First-principles data

the gas-phase dissociation AlCl2(NEtMe) → AlCl2 + NEtMe was studied in CCSD(T)//ωB97X-D3(BJ) (remark: not checked against measurements), where its bond dissociation energy D_0 equals 4.06 eV.

Within HSE06 on r2SCAN+rVV10 geometries, a (001) superlattice of rock-salt MgO and BeO (2 and 2 cation planes in turn, stress-free, space group P4/nmm) (remark: not checked against measurements; the rock-salt cell is probably only metastable; the structure is a saddle, not a minimum) is found to have a computed band gap Eg of 7.03 eV.

Within HSE06 on r2SCAN geometries, a Ga atom (bonded to 4 O; 3.80 Å from the defect) at an O vacancy (charge 0; the missing O was bonded to 2 In, 1 Ga and 1 Zn; nearest metals Zn at 1.5 Å, In at 1.9 Å, Ga at 2.5 Å, In at 2.6 Å and Zn at 3.1 Å) in amorphous In-Ga-Zn oxide (In:Ga:Zn = 2:1:2) (remark: such values missed their lab check; a learned potential made the glass) is found to have a nuclear quadrupole coupling constant C_Q of ⁷¹Ga of -15.7 MHz.

Within ωB97M-V//r2SCAN+rVV10, HfCp2Me2 adsorbed on bare Cu2O(111) (molecularly adsorbed at 0.81 per nm²) (remark: not checked against measurements; the surface is metastable, as it has a lower form; at best metastable, as a reacted form is lower in r2SCAN+rVV10) is found to have an E_slab+ads − E_slab − E_ads,free of -1.97 eV.

Ti(C₂H₅)I₃* → TiI₃* + C₂H₅* on Al-terminated Al₃Ti(110) was studied in r2SCAN+rVV10//rev-vdW-DF2 (remark: this method puts whole depositions too far uphill; may include the slab's own magnetism), where its reaction energy with each species adsorbed separately equals 0.13 eV.

A C atom (bonded to 3 F and C; C-F 1.34 to 1.35 Å, C-C 1.53 Å) of intact adsorbed hexafluoroacetylacetone (enol) on β-Si3N4(0001) with 6.0 NH2 and 6.0 NH per nm² (coverage 0.67 per nm²) was studied in PBEsol ΔSCF on r2SCAN+rVV10 geometries (remark: not checked against measurements; at best metastable, as a reacted form is lower; less sure, as electrons probably drifted into a level that the hole pulls down), where its C 1s binding energy shift relative to gas-phase Hhfac (C bonded to 3 F and C, at 1.32, 1.34, 1.35 and 1.54 Å from its heavy neighbors) equals -3.15 eV.

Within r²SCAN, orthorhombic LuPtGa (#62) (c > a > b) is found to have a lattice parameter a of 6.719 Å, a b-axis length of 4.372 Å and a c of 7.577 Å.

Within RPBE ΔSCF on r2SCAN+rVV10 geometries, a surface Al atom (bonded to 8 Al, and to F of the adsorbate; 0.2 Å above the adsorbate-free surface's top heavy atom; one of 2 alike) beside the adsorbed product of the step MoF6 → MoF5* + F* on Al(111) (clean surface) (at a coverage of 0.91/nm²) (remark: its lab check passed, but had no case like this; the product may have lower forms) is found to have an Al 2p3/2 core-level binding energy relative to EF (calibrated against one experimental peak) of 73.19 eV and an Al 2p3/2 core-level shift with respect to the substrate line of 0.54 eV.